ωB97M-V//r2SCAN+rVV10 predicts that AsH3 adsorbed on non-crystalline SiO₂ with 4.1 surface OH groups per square nanometer (1.45 nm² cell) (remark: not checked against measurements; one patch of a glass that a learned potential made; the slab has a lower form) has an adsorption energy for molecular (undissociated) adsorption, negative if favorable of -0.43 eV.
optB88-vdW//r2SCAN+rVV10 gives TaCl5 adsorbed on pristine Mo(110) (1.12 nm² cell) (remark: not checked against measurements) an adsorption energy for molecular (undissociated) adsorption, negative if favorable of -4.23 eV.
rev-vdW-DF2//r2SCAN+rVV10 gives HfCl4 adsorbed on a full inhibitor layer of butylphosphonic acid (bound by BuPO3H2 → PC4H10O3* + ½ H2; 5.4 per nm²) on bare Cu(111) (1.48 nm² cell) (remark: not checked against measurements) an adsorption energy for molecular (undissociated) adsorption, negative if favorable of -0.27 eV.
HSE06-D3(BJ)//r2SCAN+rVV10 predicts that bis(ethylcyclopentadienyl)ruthenium adsorbed on a full inhibitor layer of ethanol (bound by EtOH + OH* → C2H5O* + H2O; 4.5 per nm²) on hydroxylated (1̄11) surface of monoclinic ZrO₂, with 4.5 bridging OH groups per nm² (1.33 nm² cell) (remark: not checked against measurements) has an adsorption energy for molecular (undissociated) adsorption, negative if favorable of -0.81 eV.
optB88-vdW//r2SCAN+rVV10 gives dichlorobis(cyclopentadienyl)hafnium adsorbed on amorphous Si₃N₄ surface with 4.3 NH₂ nm⁻² and 4.3 NH nm⁻² (1.16 nm² cell) (remark: not checked against measurements; one patch of a glass that a learned potential made; the reference surface relaxed to a lower form; the slab has a lower form) an adsorption energy for molecular (undissociated) adsorption, negative if favorable of -1.08 eV.
rev-vdW-DF2//r2SCAN+rVV10 gives HfI4 adsorbed on AlN(0001), with NH2 on three in four of the top Al atoms and NH3 on the rest (1.00 nm² cell) (remark: not checked against measurements; the polar slab has an unscreened field) an adsorption energy for molecular (undissociated) adsorption, negative if favorable of -1.33 eV.
HSE06-D3(BJ)//r2SCAN+rVV10 predicts that tetrakis(ethylmethylamido)hafnium adsorbed on non-crystalline Ta₂O₅ with 4.7 surface OH groups per square nanometer (1.27 nm² cell) (remark: not checked against measurements; crowded by its periodic images; one patch of a glass that a learned potential made; the slab has a lower form) has an adsorption energy for molecular (undissociated) adsorption, negative if favorable of -2.26 eV.
optB88-vdW//r2SCAN+rVV10 predicts that bis(ethylcyclopentadienyl)ruthenium adsorbed on a full inhibitor layer of chlorotrimethylsilane (bound by SiMe3Cl → SiC3H8Cl* + ½ H2; 1.9 per nm²) on pristine Ru(0001) (1.57 nm² cell) (remark: not checked against measurements) has an adsorption energy for molecular (undissociated) adsorption, negative if favorable of -1.13 eV.
r2SCAN+rVV10 gives H2 adsorbed on Cu2O(100) with 5.6 bridging OH per nm² (a model of copper's native oxide), carrying the product of Mo(CO)6 → Mo(CO)5* + CO (1.43 nm² cell) (remark: not checked against measurements) an adsorption energy for molecular (undissociated) adsorption, negative if favorable of -0.09 eV.
optB88-vdW//r2SCAN+rVV10 gives bis(ethylbenzene)molybdenum adsorbed on a full inhibitor layer of 3-hexyne (bound by hexyne → C6H9* + ½ H2; 2.8 per nm²), less one molecule per cell, on TiN(100) (clean surface) (1.78 nm² cell) (remark: not checked against measurements; a structure isn't fully relaxed) an adsorption energy for molecular (undissociated) adsorption, negative if favorable of -1.22 eV.
HSE06-D3(BJ)//r2SCAN+rVV10 gives tetrakis(ethylmethylamido)hafnium adsorbed on a full inhibitor layer of (dimethylamino)trimethylsilane (bound by SiMe3(NMe2) + H* → SiC3H9* + C2H7N; 2.5 per nm²), less one molecule per cell, on amorphous HfO2 with 6.7 OH per nm² (1.19 nm² cell) (remark: not checked against measurements; crowded by its periodic images; one patch of a glass that a learned potential made) an adsorption energy for molecular (undissociated) adsorption, negative if favorable of -1.41 eV.
rev-vdW-DF2//r2SCAN+rVV10 predicts that bis(cyclopentadienyl)dimethylhafnium adsorbed on a full inhibitor layer of butylphosphonic acid (bound by BuPO3H2 → PC4H10O3* + ½ H2; 5.4 per nm²) on pristine W(110) (1.48 nm² cell) (remark: not checked against measurements) has an adsorption energy for molecular (undissociated) adsorption, negative if favorable of -0.53 eV.
rev-vdW-DF2//r2SCAN+rVV10 predicts that tricarbonyl(trimethylenemethane)ruthenium adsorbed on a full inhibitor layer of (dimethylamino)trimethylsilane (bound by SiMe3(NMe2) → SiC5H14N* + ½ H2; 1.8 per nm²), less one molecule per cell, on pristine Pt(111) (1.67 nm² cell) (remark: not checked against measurements) has an adsorption energy for molecular (undissociated) adsorption, negative if favorable of -3.42 eV.
r2SCAN+rVV10 predicts that tricarbonyl(trimethylenemethane)ruthenium adsorbed on a full inhibitor layer of (dimethylamino)trimethylsilane (bound by SiMe3(NMe2) → SiC5H14N* + ½ H2; 2.0 per nm²) on pristine Co(0001) (1.47 nm² cell) (remark: not checked against measurements; it binds more strongly between the inhibitors) has an adsorption energy for molecular (undissociated) adsorption, negative if favorable of -0.69 eV.
ωB97M-V//r2SCAN+rVV10 gives dicarbonyl(methylcyclopentadienyl)(nitrosyl)molybdenum adsorbed on a full inhibitor layer of acetic acid (bound by AcOH + OH* → C2H3O2* + H2O; 5.4 per nm²) on amorphous Al2O3 with 7.2 OH per nm² (1.11 nm² cell) (remark: not checked against measurements; one patch of a glass that a learned potential made; the reference layer relaxed to a lower form; the slab has a lower form) an adsorption energy for molecular (undissociated) adsorption, negative if favorable of -0.77 eV.
r2SCAN+rVV10 predicts that tricarbonyl(trimethylenemethane)ruthenium adsorbed on a full inhibitor layer of butanethiol (bound by BuSH + OH* → C4H9S* + H2O; 3.8 per nm²) on disordered RuO₂/Ru(0001) with 3.8 OH nm⁻², a stand-in for ruthenium's native oxide (1.57 nm² cell) (remark: not checked against measurements; one patch of a glass that a learned potential made) has an adsorption energy for molecular (undissociated) adsorption, negative if favorable of -0.64 eV.